DFT results

With HSE06, we obtain for the (0 0 1) surface plane of PbBrI in Pnma (10.6 Å film) an ionization energy of 7.02 eV.

With HSE06, we obtain for a film, in (11-20) orientation, of Cs<sub>4</sub>KH<sub>5</sub> (cesium potassium hydride) (about 9 Å thick (on the ordered crystal's own axes)) an ionization energy of 3.56 eV.

Calculations on the (100) surface of GaAl2P2Sb in I-4m2 (10.0 Å film) with r2SCAN+SOC yield an ionization energy of 5.05 eV.

Calculations on the (0 1 0) surface plane of NiWO<sub>4</sub> (nickel tungsten oxide) in P2<sub>1</sub>/c (4.7 Å film) with BEEF-vdW yield an ionization energy of 7.73 eV.

Calculations on a 2D sheet of BiSeBr with sX-LDA (remark: doubtful) yield an ionization energy of 6.82 eV.

Calculations on a sheet of Hf2S3Se in Pm (2 layers) with LDA yield an ionization energy of 6.20 eV.

Calculations on a sheet of NaH3O2 in Pbca (2 layers) with HSE06+D3 yield an ionization energy of 6.63 eV.

With PBEsol, we obtain for the (100) surface of Rb2TlBr3 in Immm (9.5 Å film) an ionization energy of 5.04 eV.